PBEsol predicts that CdHgS6Zr2 [R32, No. 155] has a transverse speed of sound in a polycrystal of 2.246 km/s and an elastic Debye temperature of 268.6 K.